Computed values

With DFT (r²SCAN), we obtain for rhombohedral Ni2ScSbO6 [R3] a band gap of the r2SCAN run from which G0W0 starts of 2.73 eV.